{"formula": "tetragonal Ca₂OTe", "sg": "P4/nmm", "xc": "r2SCAN + SOC", "magnitude of the valence-band spin splitting [meV]": 0.00, "valence-band spin-splitting coefficient α [eV Å]": 0.00, "conduction-band spin splitting [meV]": 0.00, "spin-splitting strength α in the conduction band [eV Å]": 0.00}
{"formula": "monoclinic Cs₂In₂Bi₂O", "sg": "C2/m", "xc": "r2SCAN+rVV10", "In–O nearest-neighbor distance [Å]": 2.10, "In–Bi nearest-neighbor distance [Å]": 2.96, "Cs–O nearest-neighbor distance [Å]": 3.26}
{"formula": "orthorhombic CoNiPt", "sg": "Imm2", "xc": "r2SCAN meta-GGA", "mean Co Bader volume [Å^3]": 10.1, "mean Ni Bader volume [Å^3]": 10.5, "mean Pt Bader volume [Å^3]": 16.6}
{"formula": "tetragonal LaPd₂BiAs", "sg": "P4/nmm", "xc": "r2SCAN meta-GGA", "ΔEf [eV per atom]": -0.86}
{"formula": "BaCo(SO4)2", "sg": "P-1", "xc": "r2SCAN+U", "elastic constant C24 [GPa]": 7.2, "elastic constant C25 [GPa]": 4.4, "elastic constant C26 [GPa]": -19.3, "elastic constant C34 [GPa]": 1.3, "elastic constant C35 [GPa]": 3.5, "elastic constant C36 [GPa]": -19.6}
{"formula": "VSbO4", "sg": "Pnna", "xc": "r2SCAN shifted to the HSE06 gap", "n (E ∥ a, λ = 589 nm)": 2.59, "b-axis refractive index at 589 nm": 2.76, "refractive index for 589 nm light polarised parallel to the c-axis": 2.76}
{"formula": "triclinic C₁₀H₄N₂S₆", "sg": "P1̄", "xc": "r2SCAN+rVV10", "splitting of the top two valence bands [eV]": 0.19}
{"formula": "monoclinic CrP₄O₁₂", "sg": "P2₁", "xc": "r2SCAN+U", "volume magnetization μ0M [T]": 0.095}
{"formula": "Pu2P3N7", "sg": "P21212", "xc": "r2SCAN meta-GGA", "me* [m_e]": 11.00}
{"formula": "rhombohedral NiGaS₂", "sg": "R3m", "xc": "r2SCAN meta-GGA", "EFG tensor eigenvalue Vzz for Ni [×10²¹ V/m²]": -3.16, "η of the EFG at Ni": 0.00, "abs(CQ) for Ni [MHz]": 12.4, "Ni NQR frequency ν_NQR (highest line) [MHz]": 6.20, "EFG tensor eigenvalue Vzz for Ga [×10²¹ V/m²]": -6.09, "η of the EFG at Ga": 0.00}
{"formula": "hexagonal Y₃Rh₉Ga₃Si₂", "sg": "P6̄2m", "xc": "r2SCAN meta-GGA", "worst-axis resistivity scaling figure of merit ρ0 × λ [×10⁻¹⁶ Ω m²]": 45.0}
{"formula": "RbV2AsO8", "sg": "P-3", "xc": "r2SCAN shifted to the HSE06 gap", "ordinary-ray index of refraction at a wavelength of 589 nm": 1.93, "refractive index for 589 nm light polarised parallel to the c-axis": 2.01}